Nb2PdAl3 (#194), (10-10) slab, 13.5 Å thick film; GGA-PBEsol; surface energy: 2.2 J/m²
MnHfF6 (#225), Y incorporated on the Hf sublattice (YHf), substituted fraction x = 1/4; r2SCAN50 (remark: doubtful: the cell's symmetry or starting geometry may have kept it from a lower structure); calculated gap between filled and empty levels: 0.000 eV
CoAl6Si2 (P31m), In substituting for Si, 1 in 12; rMS-RPBEl; density of states within about 0.4 eV of the Fermi level: 0.262 states/eV per atom
Y6Ru5Ag (#71), (001) slab, 7.2 Å thick film; GGA-PBEsol; calculated band gap: 0.0 eV
skippenite (Bi2Se2Te), Lu incorporated on the Bi sublattice (LuBi), dopant: Lu, 7.14%; HISS+SOC (remark: doubtful); calculated gap between filled and empty levels: 0.680 eV
Ca2Au3Zn4Al (#115); SCAN+rVV10; density of states within about 0.4 eV of the Fermi level: 0.388 states/eV per atom
CeSi2 (I41/amd), (110) surface, 8.6 Å film; r2SCAN+SOC; work function: 3.7 eV
Ca3Zn2Si4 (C2/m), (010) surface, 6.1 Å film; r2SCAN+rVV10 (remark: doubtful: the cell's symmetry or starting geometry may have kept it from a lower structure); surface energy: 1.2 J/m²